Computed values

Task: estimate the MACE-MPA-0 (machine-learned potential) result for Nb2W5 in C2/m.
Answer: wavenumber of the lowest-lying optical phonon at the Brillouin zone centre (negative if imaginary) 136.6 cm-1

Task: estimate the MACE-MPA-0 (machine-learned potential) result for O5Pb2Ru2 in P4/mmm.
Answer: wavenumber of the lowest-lying optical phonon at the Brillouin zone centre (negative if imaginary) -157.8 cm-1

Task: estimate the DFT-PBE result for FeMn2Si in Fm-3m (remark: not the ground state).
Answer: wavenumber of the lowest-lying optical phonon at the Brillouin zone centre (negative if imaginary) 250.4 cm-1

Q: What does DFT-r2SCAN give for NZr in P6_3/mmc (+1% uniaxial strain along [0001], other dimensions held)?
A: The wavenumber of the lowest-lying optical phonon at the Brillouin zone centre (negative if imaginary) is 124.4 cm-1.

Task: estimate the PET-OMat-S (machine-learned potential) result for HfN3TiZr in C2/m.
Answer: wavenumber of the lowest-lying optical phonon at the Brillouin zone centre (negative if imaginary) 119.8 cm-1

Q: What does MACE-MPA-0 (machine-learned potential) give for CoHf4Ir3Sb4 in P-43m?
A: The wavenumber of the lowest-lying optical phonon at the Brillouin zone centre (negative if imaginary) is 81.63 cm-1.

Task: estimate the SevenNet-l3i5 (machine-learned potential) result for Se2Zr in P4_2/nmc.
Answer: wavenumber of the lowest-lying optical phonon at the Brillouin zone centre (negative if imaginary) 49.86 cm-1

Task: estimate the optB88-vdW result for 2H-S2W in P6_3/mmc (+3% biaxial strain in the (0001) plane, other dimensions held).
Answer: wavenumber of the lowest-lying optical phonon at the Brillouin zone centre (negative if imaginary) 20.86 cm-1